Simulation summary

Q: What does optB88-vdW//rev-vdW-DF2 give for (CH3)2NNH2(a) → CH3N(CH2)NH2(a) + H(a) on the Rh(111) surface with a preadsorbed fluorine density of 9.9 atoms/nm² (1.01 nm² surface supercell) (remark: the same calculation in rev-vdW-DF2 missed its lab check on clean surfaces' barriers)?
A: The forward activation barrier from the adsorbed reactant is 0.43 eV and the transition-state destabilization relative to the clean surface, both energies referenced to the gas (positive = less stable) is -1.86 eV.

Q: What does rev-vdW-DF2 give for the reaction TaCl5* → TaCl4* + Cl* on Al-terminated Al3Ta(110) precovered with 17.9 Ta per nm² (1.4 nm² cell) (remark: this method missed its lab check on clean surfaces' barriers; an adsorbed state may be short-lived; it may split as it lands; further bonds break past the saddle)?
A: The forward activation barrier from the adsorbed reactant is 0.03 eV.

Q: What does rev-vdW-DF2 give for the reaction ZnCl2* → ZnCl* + Cl* on Ru(0001) precovered with 15.7 Zn per nm² (1.02 nm² cell) (remark: this method missed its lab check on clean surfaces' barriers)?
A: The forward activation barrier from the adsorbed reactant is 0.03 eV, the transition-state energy relative to the separately adsorbed products is 0.17 eV and the saddle-point energy with respect to the gaseous reactant is -0.89 eV.

Q: What does r²SCAN+rVV10//rev-vdW-DF2 give for CH<sub>3</sub>NC(CH<sub>3</sub>)N* → CH<sub>3</sub>NC(CH<sub>2</sub>)N* + H* on the Al-terminated NiAl(100) surface (remark: the same calculation in rev-vdW-DF2 missed its lab check)?
A: The forward activation barrier from the adsorbed reactant is 1.25 eV.

Q: What does optB88-vdW//rev-vdW-DF2 give for the surface step CHCHCHCHC* → CHCHC* + C<sub>2</sub>H<sub>2</sub>* on silicon/titanium-terminated C54-TiSi<sub>2</sub>(131), cell axes a < b < c (remark: the same calculation in rev-vdW-DF2 missed its lab check; the barrier may be too low, as DFT didn't follow the whole path)?
A: The forward activation barrier from the adsorbed reactant is 1.21 eV.

Task: estimate the rev-vdW-DF2 result for the reaction Al(CH3CH(CH2)CH3)Cl2* → Al(CH3CH(CH2)CH3)Cl* + Cl* on Al-terminated D023-ZrAl3(110) (remark: this method missed its lab check).
Answer: forward activation barrier from the adsorbed reactant 0.12 eV and saddle-point energy with respect to the gaseous reactant -1.98 eV

Q: What does RPBE//rev-vdW-DF2 give for the reaction Pt(MeCp)(CH3)3* → Pt(MeCp)(CH3)2* + CH3* on Pt(111) (remark: only an estimate, as no saddle converged; the reactant is unbound in this method, so this means little)?
A: The forward activation barrier from the adsorbed reactant is 0.32 eV.

Task: estimate the optB88-vdW//rev-vdW-DF2 result for the reaction CN* → C* + N* on Al/Ru-terminated RuAl(110) (remark: the same calculation in rev-vdW-DF2 missed its lab check; the surface itself rearranges).
Answer: forward activation barrier from the adsorbed reactant 1.47 eV

Q: What does RPBE//rev-vdW-DF2 give for the reaction Mo(PF3)6* → Mo(PF3)5* + PF3* on Mo(110) precovered with 6.8 NH per nm² (1.75 nm² cell) (remark: only an estimate, as no saddle converged; the reactant is unbound in this method, so this means little)?
A: The forward activation barrier from the adsorbed reactant is 1.78 eV.

Task: estimate the optB88-vdW//rev-vdW-DF2 result for the reaction Al(CH3CH(CH2)CH3)(iPr-amd)* → Al(iPr-amd)* + CH3CH(CH2)CH3* on Al/Cu-terminated θ-CuAl2(101) (iPr-amd: N,N'-diisopropylacetamidinate) (remark: the same calculation in rev-vdW-DF2 missed its lab check).
Answer: forward activation barrier from the adsorbed reactant 0.73 eV

Q: What does optB88-vdW//rev-vdW-DF2 give for the reaction IrCp(CO)2* → Ir(cyclo[CCHCHCHCH])(CO)2* + H* on Ir(211) precovered with 5.5 H per nm² (1.82 nm² cell) (remark: the same calculation in rev-vdW-DF2 missed its lab check on clean surfaces' barriers; an adsorbate's ring lies on the surface, and has nearly left its metal)?
A: The forward activation barrier from the adsorbed reactant is 0.72 eV.

Q: What does RPBE//rev-vdW-DF2 give for the reaction Al(C2H5)(Cp)* → Al(C2H5)* + (Cp)* on Al-terminated Ni2Al3(10-11) (remark: an adsorbate's ring lies on the surface, and has nearly left its metal; the saddle has no imaginary mode on a rigid slab; the top lies below the separated reactants or products)?
A: The forward activation barrier from the adsorbed reactant is -0.03 eV.

Task: estimate the RPBE//rev-vdW-DF2 result for the reaction MoH2Cp2* → MoHCp2* + H* on Si-terminated tetragonal MoSi2(112) precovered with 3.6 N(CH3)2 per nm² (1.65 nm² cell) (remark: the reactant is unbound in this method, so this means little).
Answer: forward activation barrier from the adsorbed reactant 1.06 eV

Q: What does RPBE//rev-vdW-DF2 give for the reaction Ni(Me-amd)* → Ni(CH3NC(CH3)NCH2)* + H* on Ni/Si-terminated NiSi(010) (axes b < a < c) (Me-amd: N,N'-dimethylacetamidinate)?
A: The forward activation barrier from the adsorbed reactant is 1.35 eV.

Task: estimate the RPBE//rev-vdW-DF2 result for the elementary step Si<sub>3</sub>H<sub>8</sub>* → SiH<sub>3</sub>SiH<sub>2</sub>* + SiH<sub>3</sub>* on CoSi(100) (Co/Si termination) precovered with 2.6 acetylacetonate per nm² (1.56 nm² cell, acac: acetylacetonate) (remark: an adsorbate has partly split; it may split as it lands).
Answer: forward activation barrier from the adsorbed reactant 1.11 eV

Q: What does r²SCAN+rVV10//rev-vdW-DF2 give for SiH<sub>2</sub>Cl<sub>2</sub>* scission to SiH<sub>2</sub>Cl* + Cl* on Si-terminated CoSi<sub>2</sub> (111) precovered by 9.0 Cl nm⁻² (cell cross-section 1.12 nm^2) (remark: the same calculation in rev-vdW-DF2 missed its lab check on clean surfaces' barriers; the surface itself rearranges; the barrier may be too high, as the path starts above the reactants' lowest state; may include a further rebuilding of the surface)?
A: The forward activation barrier from the adsorbed reactant is 3.30 eV.

Task: estimate the r²SCAN+rVV10//rev-vdW-DF2 result for the elementary step C2* → 2C* on silicon-terminated Mo<sub>5</sub>Si<sub>3</sub>(110) (remark: the same calculation in rev-vdW-DF2 missed its lab check).
Answer: forward activation barrier from the adsorbed reactant 1.85 eV

Task: estimate the RPBE//rev-vdW-DF2 result for the reaction H2* → 2 H* on Si-terminated tetragonal WSi2(112) precovered with 8.0 Cl per nm² (1.24 nm² cell) (remark: the surface itself rearranges; the layer has a lower arrangement that the search missed; may include a further rebuilding of the surface; the saddle is mainly another motion than the bond's breaking; the reactant is unbound in this method, so this means little).
Answer: forward activation barrier from the adsorbed reactant 0.87 eV

Q: What does optB88-vdW//rev-vdW-DF2 give for the reaction Hf(cyclo[CCHCHCHCH])Cl* → Hf(cyclo[CCHCHCHCH])* + Cl* on Hf/N-terminated HfN(100) (remark: the same calculation in rev-vdW-DF2 missed its lab check)?
A: The forward activation barrier from the adsorbed reactant is 1.17 eV.

Task: estimate the optB88-vdW//rev-vdW-DF2 result for the surface reaction SiI<sub>2</sub>N(CH<sub>3</sub>)<sub>2</sub>_ads → SiIN(CH<sub>3</sub>)<sub>2</sub>_ads + I_ads on Ti<sub>5</sub>Si<sub>3</sub>(0001), Si/Ti termination (remark: the same calculation in rev-vdW-DF2 missed its lab check; the program warned about an electronic state).
Answer: forward activation barrier from the adsorbed reactant 0.67 eV

Task: estimate the RPBE//rev-vdW-DF2 result for AlCl3I(ads) → AlCl2I(ads) + Cl(ads) on Al/Cu-terminated η2-CuAl(001) in the b < c < a axis setting (remark: the top lies below the separated reactants or products).
Answer: forward activation barrier from the adsorbed reactant -0.01 eV